DFT results

formula  symmetry  system  theory  remark  (2+/0) transition level above the valence band [eV]  rate of change with pressure of ET − EV for the (+2/0) level [meV/GPa]  d[EC − ε(+2/0)]/dP [meV/GPa]
wurtzite GaN  P63mc  P on N's site next to P on N's site, in its lowest form at each charge  DFT-r2SCAN  not checked against measurements  0.29  4  32